Simulation summary

EAM (force field) predicts that orthorhombic Ta<sub>6</sub>NiPt<sub>3</sub> (Amm2) has an incompressibility of 176 GPa.
DFT-PBEsol predicts that CdSiSb2 (I-42d) has an incompressibility of 51 GPa.